When a (112̄0)-oriented surface of ordered Cd₀.₈Hg₀.₂S in R3m (film 8.4 angstroms in thickness) is calculated with DFT-LDA, the CBM depth below vacuum is 4.8 eV.

When substitutional In on the Sn site (site 2 of 2) in ordered Mg₀.₅Zn₀.₅SnO₃ in R3 (1 in every 8 substituted) is calculated with DFT (PBEsol), the cell spin magnetic moment is 0.998 μ_B and the maximum atom-resolved spin moment is 0.073 μ_B.